compound	symmetry	theory	volumetric mass density [g/cm^3]	formation energy with respect to competing phases [meV atom⁻¹]	crystal binding energy relative to isolated atoms [eV per atom]	electronic density of states at the Fermi level N(EF) [per eV per atom]
Ni2NbSi	R-3m	r2SCAN	7.92	93	5.64	0.54
FeHgSn2	P-3m1	r2SCAN	8.98	190	2.72	0.55